Simulation summary

[ωB97X-D3(BJ)] the transition state of the gas-phase protolysis Sn(CH3)2F2 + HF → Sn(CH3)F3 + CH4, singlet path: Sn-C distance (breaking bond) = 2.31 Å, Sn-C Mayer bond order (breaking bond) = 0.66, H-F distance (breaking bond) = 1.23 Å, H-F Mayer bond order (breaking bond) = 0.37, Sn-F distance (forming bond) = 2.18 Å, Sn-F Mayer bond order (forming bond) = 0.40
[r2SCAN ΔSCF on r2SCAN+rVV10 geometries] silanol-terminated SiO2 (α-cristobalite, (101) face) with 4.9 single ≡Si–OH sites per nm², O atom (in C6H18N3O3Zr; bonded to H and O; donating an H bond to O) of the adsorbed product of the step O-Zr(NMe2)3* + O3 → O-Zr(NMe2)2(NMeCH2-OOOH)* (earlier: Zr(NMe2)4 binds at O-H and loses NMe2 as HNMe2), coverage 0.61 per nm² (remark: its lab check passed, but had no case like this; the product may have lower forms): initial-state part of the O 1s shift (relative to the substrate's own line) = 1.56 eV
[rev-vdW-DF2] SiFN(CH3)2* → SiN(CH3)2* + F* on Si/Ti-terminated Ti5Si3(0001) (remark: this method missed its lab check; the program warned about an electronic state; the barrier may be too low, as DFT didn't follow the whole path): activation barrier from the adsorbed reactant = 0.30 eV
[r2SCAN+rVV10] LaF3(0001), reaction La(NH2)2* + F* + NH3(g) → La(NH2)3* + HF(g) at a top La atom (originally bonded to 9 F), 1.33 nm² cell (remark: not checked against measurements; a state may be metastable): reaction energy of the ligand's uptake = 1.84 eV
[r2SCAN+rVV10] clean (-111)-oriented monoclinic ZrO2 surface, B atom (bonded to 3 Cl, and to O of the surface) of intact adsorbed BCl3, coverage 0.75 per nm²: shortest bond length B-Cl = 1.80 Å, longest bond length B-Cl = 2.01 Å, bond length B-O (to the surface) = 1.37 Å, height above the adsorbate-free surface's top heavy atom = 1.3 Å
[HSE06] wurtzite aluminum nitride [#186], hafnium-yttrium pair (Hf_{Al}–Y_{Al}), charge -1, spin 1, about Cs symmetry, nucleus: N with 3 Al at 1.86 to 1.88 Å, 1 Hf at 2.12 Å and 1 Y at 2.97 Å, 2.12 Å from the atom with the most spin: net p spin on the atom (in its PAW sphere) = 0.024 electrons
[PBEsol] Ti adatom on the Si-terminated C54 TiSi2(011) surface, top atoms shifted to the lowest form found in the cut's own cell, with a the shortest axis and c the longest (remark: not checked against measurements; its lowest form is Si vacancy plus Si adatom plus Ti adatom; a lower form of the defect may exist; this form of the face wouldn't be stable in equilibrium): effective formation energy (against the bulk, stoichiometric crystal at 300 °C) = 0.29 eV
[LDA on r2SCAN+rVV10 geometries] ferroelectric o-phase (Pca21) Hf0.5Zr0.5O2 (001) layer between two grounded Mo (110) contacts, 8 cation planes thick, ordered alloy, bcc Mo strained to fit the film, abrupt single-domain model, polarization counted from cubic fluorite, with Al in place of the metal of the electrode's first plane at its top interface, polarized away from the top interface (remark: not checked against measurements; an electrode reconstructed): shift of the top interface's electron barrier from the unmodified interface's = -0.31 eV
[rev-vdW-DF2] cyclo[C(CHO)CHCHCHCH] adsorbed on Ir(100) (remark: this method missed its lab check): formation energy (against H2O(g), CH4(g) and H2(g)) = 4.63 eV
[HISS] hafnon (hafnium silicate), lanthanum dopant on a hafnium site (La_{Hf}), net spin 2 μB at charge +1 and 1 μB at charge 0 (remark: the carrier changes its orbital on the way; such barriers missed their lab check, and real ones can be far lower): Marcus capture barrier (hole capture at charge 0) = 0.08 eV
[HSE06 on r2SCAN geometries] amorphous InGaZnO_x (In/Ga/Zn molar ratio 5/1/6), O atom (bonded to 1 In and 2 Zn; 2.08 Å from the defect) at an O vacancy (charge +2; the missing O was bonded to 1 In and 3 Zn; nearest metals Zn at 2.2 Å, In at 2.3 Å, Zn at 2.3 Å, Zn at 2.9 Å and Zn at 3.7 Å) (remark: such values missed their lab check; a learned potential made the glass; includes a lasting rearrangement of the glass): quadrupole coupling C_Q of ¹⁷O = 4.47 MHz
[PBEsol ΔSCF on r2SCAN+rVV10 geometries] NH-terminated TiN(111) (1 ML of NH on the sites of the next N layer), Ti atom (in F3Ti; bonded to 3 F, and to N of the surface) of the adsorbed product of the step N-H* + TiF4 → N-TiF3* + HF, coverage 1.08 per nm² (remark: its lab check passed, but had no case like this; an idealized termination; the product may have lower forms; less sure for a transition metal in a compound): core-level Ti 2p3/2 binding-energy shift (relative to the substrate's own line) = 1.46 eV
[PBEsol] isolated Sb atom on 2×1-reconstructed Si(100) with each dimer atom capped by one Cl (remark: the same calculation in r2SCAN+rVV10 missed its lab check on barriers; the adatom is metastable, as it's lower once it enters or rearranges the surface): hopping diffusion barrier in the easiest direction = 0.023 eV, hopping diffusion barrier in the second easiest direction = 0.035 eV
[LDA] polar o-Hf0.5Zr0.5O2 co-doped on the cation sublattice with Ge (3.12%) and Ti (3.12%), stress-free, one quasi-random Hf15Zr15GeTiO64 cell, lowest unconstrained path found for polarization reversal in 32 formula units (remark: not checked against measurements; may be too low; the saddle is unconfirmed): switching barrier = 26.8 meV per formula unit
[RPBE-D3//r2SCAN+rVV10] ZrCl4 adsorbed on As-S dimer-terminated GaAs(100)-(2×2), coverage 0.78 per nm², intact (remark: not checked against measurements): adsorption energy (negative if bound) = -0.87 eV
[optB86b-vdW on r2SCAN geometries] TiAl3 [I4/mmm], Ir migration by the vacancy mechanism, starting from Ir on Al's site and a vacancy of Al, whose lowest pair has Ir moved to Ti's site, rich limits set by the pure elements or spontaneous vacancies, ignoring other compounds (remark: the same calculation in r2SCAN missed its lab check; diffusion in real samples may be far faster): activation energy of diffusion with equilibrium vacancies (Ti-rich) = 2.83 eV, activation energy of diffusion with equilibrium vacancies (Al-rich) = 3.37 eV
[rev-vdW-DF2] SiH2CH3 adsorbed on Si-terminated IrSi(011) (axes b < a < c) precovered with 8.9 CH3 per nm², 1.57 nm² cell (remark: the layer has a lower arrangement that the search missed): net Bader charge on the adsorbate = 0.53 e, work function change on adsorption = -0.12 eV, highest harmonic wavenumber of the adsorbate = 3078 cm-1
[r2SCAN+rVV10] amorphous La2O3 network, reaction La-O + HCl → La-Cl + H-O of one molecule with one La-O bond, at one 2.41 Å bond picked as typical, with the attacked La bonded to 6 O, and the leaving O to 4 La at angles of 95°, 98° and 110° to the bond (remark: a learned potential made the glass; other bonds change too; the molecule falls apart with no barrier; the attacked bond doesn't fully break): zero-point correction to the reaction energy (from the free gas and the empty glass) = 0.16 eV
[harmonic transition-state theory on r2SCAN+rVV10//rev-vdW-DF2] the reaction Ru(cyclo[C(CH2CH2)CHCHCHCH])(EtCp)* → Ru(EtCp)* + cyclo[C(CH2CH2)CHCHCHCH]* on Ru(10-11) (remark: the same calculation in rev-vdW-DF2 missed its lab check on barriers; an adsorbate's ring lies on the surface, and has nearly left its metal): log10 of the forward rate constant in s⁻¹ (200 °C) = 10.1, log10 of the forward rate constant in s⁻¹ (300 °C) = 10.7, log10 of the forward rate constant in s⁻¹ (400 °C) = 11.0
[r²SCAN] ZrSiO4 [I41/amd], N on O's site next to Y on Zr's site, in its lowest form at each charge (remark: the pair may not be bound; not checked against measurements): transition level above valence band (-1/-2) = 2.16 eV, pressure coefficient of the transition level's height above the valence band (-1/-2) = 9 meV/GPa, pressure coefficient of the transition level's depth below the conduction band (-1/-2) = 18 meV/GPa
[harmonic transition-state theory on optB88-vdW//rev-vdW-DF2] reaction Mo(CH2CHCH2)Cp(CO)2* → Mo(CH2CCH2)Cp(CO)2* + H* on Mo(321) precovered with 10.8 H per nm², 1.67 nm² cell (remark: the same calculation in rev-vdW-DF2 missed its lab check on clean surfaces' barriers; an adsorbate's ring lies on the surface, and has nearly left its metal; the barrier may be too low, as DFT didn't follow the whole path; may be too fast, as any rise to the separated fragments isn't counted): log10 of the forward rate constant in s⁻¹ (200 °C) = 13.0, log10 of the forward rate constant in s⁻¹ (300 °C) = 13.1, log10 of the forward rate constant in s⁻¹ (400 °C) = 13.1
[r2SCAN+rVV10] InF3 (01-12), reaction In(N2H4)* + N2H4(g) → In(N2H4)2* at a top In atom (originally bonded to 6 F), 1.17 nm² cell (remark: not checked against measurements; a state may be metastable): reaction energy of the ligand's uptake = -1.48 eV
[HSE06] vacant As site near the boundary between Al2O3 and In0.5Ga0.5As(110), 0.6 Å into the In0.5Ga0.5As from interface 1, the upper (110) face of In0.5Ga0.5As against Al2O3, at a site bonded to 1 Al + 2 Ga + 1 In (remark: one site in one model; one charge is only metastable; this method missed its lab check): transition level above valence band of In0.5Ga0.5As (+1/0) = 0.53 eV, transition level below conduction band of In0.5Ga0.5As (+1/0) = -0.01 eV, transition level above valence band of amorphous Al2O3 (+1/0) = 4.64 eV, transition level below conduction band of amorphous Al2O3 (+1/0) = 0.80 eV
[ωB97X-D3(BJ)] gas-phase formation of Ti(SiCl3)Cl3 and CH4 from Ti(CH3)Cl3 and SiHCl3 by silylation: reaction entropy at 298 K and 1 bar = -30.7 J/(mol K), zero-point contribution to the reaction enthalpy = 4.6 kJ/mol
[RPBE//r2SCAN+rVV10] initially clean, unterminated 4H-SiC(11-20) after adsorbing 1.9 nm⁻² of I, removal of one surface atom as SiI(g), 1.07 nm² cell (remark: not checked against measurements; an upper bound): removal energy (at the easiest site found, with any ligands taken from the surface) = 7.17 eV
[harmonic transition-state theory on optB88-vdW//rev-vdW-DF2] reaction Rh(C2H4)2(acac)* → Rh(C2H4)2* + acac* on Rh(211) precovered with 1.7 acac per nm², 1.78 nm² cell, acac: acetylacetonate (remark: the same calculation in rev-vdW-DF2 missed its lab check on clean surfaces' barriers; a lower path may have been missed; any barrier to entering the layer is left out; DFT didn't follow the whole path; may be too fast, as any rise to the separated fragments isn't counted): log10 of the reaction probability per collision from the gas (300 °C, if the layer doesn't block it) = 0.0
[RPBE//r2SCAN+rVV10] bare a-HfO2, etch step SF4(g) → 2 F (each on 1 Hf) + SF2 (on 1 O), with the surface's O-Hf formed, and Hf-O and Hf-O parted (SF4 breaking its S-F bond), 1.19 nm² cell (remark: not checked against measurements; one patch of a glass that a learned potential made): reaction energy (from the separated reactants to the product) = -2.92 eV
[r2SCAN+rVV10 on rev-vdW-DF2 geometries] pristine α-Al2O3(1-102), ordered monolayer of the thiol C18H38S (R-SH → RS* + H*, R = octadecyl, H* on a surface anion) (remark: this kind of calculation missed its lab check): packing density with the lowest energy per molecule (out of 2.74 and 4.11) = 4.11 molecules/nm²
[r2SCAN on HSE06 geometries] wurtzite gallium nitride [#186], beryllium-iron pair (Be_{Ga}–Fe_{Ga}), charge -1, spin 5/2, about C1 symmetry, nucleus: Ga with 4 N at 1.94 to 1.96 Å, 3.24 Å from the atom with the most spin: quadrupole coupling eQVzz/h of ⁶⁹Ga = 2.38 MHz, net spin on the atom (in its Voronoi cell) = 0.010 electrons
[r²SCAN] amorphous In-Ga oxide (In:Ga = 1:1), Ga atom (bonded to 5 O; 3.43 Å from the defect) at an O vacancy holding one H (charge +1; as H on metal; the missing O was bonded to 2 In and 2 Ga; nearest metals Ga at 2.1 Å, In at 2.2 Å, Ga at 2.4 Å, In at 2.9 Å and In at 3.4 Å) (remark: such values missed their lab check; a learned potential made the glass; the structure isn't a minimum in HSE06): quadrupole coupling C_Q of ⁷¹Ga = 7.2 MHz, field-gradient asymmetry η = 0.33
[r²SCAN] B4 zinc oxide, nitrogen-lithium pair (N_{O}–Li_{i}), charge 0, Cs symmetry: mean distance from N to 4 Zn neighbours (for the defect's N) = 1.944 Å, mean distance from Li to 2 O neighbours (for the defect's Li) = 1.910 Å, net spin moment = 0 μB
[r2SCAN ΔSCF on r2SCAN+rVV10 geometries] pristine copper (111) substrate, C atom (bonded to 3 H and N; one of 4 alike) of intact adsorbed Hf(NEtMe)4, coverage 0.67 per nm² (remark: not checked against measurements): core-level C 1s binding-energy shift (relative to C bonded to 3 H and N in gaseous Hf(NEtMe)4, a mean over 4 such atoms, after adding the adsorbate-free surface's work function) = -0.62 eV, initial-state part of the C 1s shift (relative to C bonded to 3 H and N in gaseous Hf(NEtMe)4, a mean over 4 such atoms, after adding the adsorbate-free surface's work function) = 1.45 eV, final-state (screening) part of the C 1s shift (relative to C bonded to 3 H and N in gaseous Hf(NEtMe)4, a mean over 4 such atoms, after adding the adsorbate-free surface's work function) = -2.07 eV